Simulation summary

We ran GGA-PBEsol on LiLuNiGe (F-43m) and found that its electron effective mass m* is 0.56 m_e.

When Pb2ZnS2Se (Cmc21) (-1.5% biaxial strain in the (001) plane, other dimensions held) is calculated with r2SCAN meta-GGA, the electron effective mass m* is 0.38 m_e.

When Sr3Ge2O7 (I4/mmm) (+1.5% strain applied along the [110] axis) is calculated with GGA-PBEsol, the electron effective mass m* is 0.35 m_e.

We ran rVV10 on Pb3CdSSe3 (Imm2) (-1% strain applied along the [100] axis) (remark: doubtful) and found that its electron effective mass m* is 0.18 m_e.

We ran TASK on KNaMnH6 (F-43m) and found that its electron effective mass m* is 0.71 m_e.

When C12H10Cl2ZnN2O4 (P-1) is calculated with DFT-LDA, the electron effective mass m* is 2.33 m_e.

When BaMgTe2 (P4/mmm) is calculated with HSE06 hybrid DFT, the electron effective mass m* is 0.19 m_e.

We ran HSE06 hybrid DFT on RaCaScNbO6 (F-43m) (remark: doubtful) and found that its electron effective mass m* is 0.63 m_e.

We ran r2SCAN meta-GGA on Mg4ZnSeTe4 (Cm) (+2.25% biaxial strain in the (001) plane, other dimensions held) and found that its electron effective mass m* is 0.19 m_e.

We ran mBEEF on Ca2NiPtO6 (P-3m1) and found that its electron effective mass m* is 1.28 m_e.

We ran rVV10 on C7H6P2 (P21) and found that its electron effective mass m* is 2.17 m_e.

We ran PBEsol+D3(BJ) on GaAlSe2 (P-6m2) ((0001) plane strained biaxially by -1%) and found that its electron effective mass m* is 0.56 m_e.

We ran r2SCAN meta-GGA on Fr2AsOF5 (I4mm) and found that its electron effective mass m* is 0.66 m_e.

When Ba2SOCl2 (C2) (fixed Ca2SOCl2 cell) is calculated with DFT-LDA, the electron effective mass m* is 0.66 m_e.

When YSeCl (Pmmn) is calculated with rev-vdW-DF2 (remark: doubtful), the electron effective mass m* is 0.66 m_e.

When BiBr3 (bismuth bromide) (P21/c) is calculated with vdW-DF2, the electron effective mass m* is 0.66 m_e.

We ran r2SCAN+D3(BJ) on C56H62Ge2 (P-1) and found that its electron effective mass m* is 2.13 m_e.

We ran rVV10 on CFN (P4/nmm) and found that its electron effective mass m* is 0.73 m_e.

When AgH4WNSe4 (I-4) (fixed AgH4WNS4 cell) is calculated with r2SCAN+D3(BJ), the electron effective mass m* is 2.21 m_e.

When NaLiSc2S4 (P3m1) ((0001) plane strained biaxially by -3%) is calculated with MS2, the electron effective mass m* is 0.74 m_e.

We ran GGA-PBEsol on beta-zinc pyrovanadate (remark: doubtful: it relaxed to a cell whose proportions differ from the given one's by over 8%) and found that its electron effective mass m* is 1.33 m_e.

We ran HSE06 hybrid DFT on LiHfIrSn (F-43m) and found that its electron effective mass m* is 4.96 m_e.

When Cd2Pb4Se3S3 (P1) is calculated with rMS-RPBEl (remark: doubtful), the electron effective mass m* is 0.23 m_e.

We ran vdW-DF-C09 on Na2ZnSiTe4 (I-4) (remark: doubtful: it relaxed to a cell whose proportions differ from the given one's by over 8%) and found that its electron effective mass m* is 1.07 m_e.